Simulation summary

We ran r2SCAN0 on Zn5In2Se8 [I-4m2] and found that its calculated bandgap is 2.86 eV. We ran DFT-HSE06 on SrPbSn2O6 [I-42m, #121] and found that its calculated bandgap is 2.97 eV. When phi-AgIn2 (+1% uniaxial strain along [110]) is calculated with DFT-HSE06, the average DOS within approximately ±0.2 eV of the Fermi level is 0.327 states/eV per atom. We ran DFT-PBEsol on AgCuCoSn [Pmmm, #47] and found that its lowest zone-center optical phonon frequency (negative if imaginary) is 78.14 cm⁻¹. We ran SCAN+rVV10 on FeCl2F6 [R-3, #148] (at 3 GPa) and found that its average DOS within approximately ±0.2 eV of the Fermi level is 0.575 states/eV per atom, its electron spin polarization in an energy window around EF is 99.99 % and its largest local spin magnetic moment μ_spin is 2.337 μ_B. When Ag2MgSiO4 [I-4, #82] (at 4 GPa) is calculated with optB88-vdW, the average electron effective mass is 0.38 m_0. We ran BEEF-vdW on NbMoSeTe3 [P-6m2, #187] (-0.75% uniaxial strain along [1-100]) and found that its mean atomic volume is 26.1 A^3/atom. We ran rVV10 on C6H23N3NiO7Te [P-1, #2] and found that its average electron effective mass is 2.76 m_0. We ran AM05 on NiAs-type BeTe [P6_3/mmc, #194] and found that its formation enthalpy is 0.10 eV atom⁻¹. When Tl3SbBr6 [Fm-3m, #225] is calculated with LDA (VWN), the mh* (harmonic average over directions) is 0.083 m_0. We ran HSEsol+SOC on CaLaIrZn [Amm2] (-0.75% uniaxial strain along [001]) and found that its average DOS within approximately ±0.2 eV of the Fermi level is 0.527 states/eV per atom, its average electron speed at the Fermi level is 4.005 10⁵ m/s, its energy relative to the unstrained structure is 0.271 meV per atom and its uniaxial stress (tension positive) is -0.453 GPa. When TiNi6Pb [P4/mmm, #123] (on the lattice of TiNi6Ge) is calculated with rMS-RPBEl, the average DOS within approximately ±0.2 eV of the Fermi level is 0.430 states/eV per atom. When C8H6BrN3O2 [P-1, #2] (+2.4% biaxial strain in the (001) plane) is calculated with r2SCAN+D3(BJ), the mh* (harmonic average over directions) is 2.352 m_0, the energy relative to the unstrained structure is 0.865 meV per atom and the mean in-plane stress σ∥ (positive = tensile) is 0.492 GPa. We ran PET-OMat-S (machine-learned potential) on Ti5Cr3C2N2 [C2, #5] and found that its mean atomic volume is 11.9 A^3/atom. When ordered Ta0.5Nb0.5As0.5P0.5 [Cm, #8] is calculated with SevenNet-0 (machine-learned potential), the formation enthalpy is -0.73 eV atom⁻¹. When ordered Ta0.5Nb0.5S2 [P-6m2, #187] is calculated with r2SCAN+D3(BJ), the mean atomic volume is 19.5 A^3/atom.